DFT results

Formula & System & Theory & Remark & Reaction energy of the conversion [eV] \\
\hline
clean h-La$_{2}$O$_{3}$(0001) & reaction La* + TaCl5(g) → [1 Ta in La's place, with 2 Cl adsorbed]* + LaCl3(g) at a top La atom (originally bonded to 6 O), 1.20 nm² cell & HSE06-D3(BJ)//r2SCAN+rVV10 & not checked against measurements & -3.49 \\
bare rutile TiO2(110) & reaction Ti* + 2 Al(C2H5)3(g) → [2 Al in Ti's place, with 2 C2H5 adsorbed]* + Ti(C2H5)4(g) at a top Ti atom (originally bonded to 5 O), 1.15 nm² cell & RPBE//r2SCAN+rVV10 & not checked against measurements; a state may be metastable; sensitive to the slab's thickness; the new atom lies far from the old one's site & -0.56 \\
CoO(100) at zero adsorbate coverage & reaction Co* + BF3(g) → [1 B in Co's place, with 1 F adsorbed]* + CoF2(g) at a top Co atom (originally bonded to 5 O), 1.42 nm² cell & RPBE//r2SCAN+rVV10 & not checked against measurements; its electronic state is in doubt & 1.08 \\
clean (0001) facet of α-Al$_{2}$O$_{3}$ & reaction Al* + GeCl4(g) → [1 Ge in Al's place, with 1 Cl adsorbed]* + AlCl3(g) at a top Al atom (originally bonded to 3 O), 1.37 nm² cell & RPBE//r2SCAN+rVV10 & not checked against measurements & -0.22 \\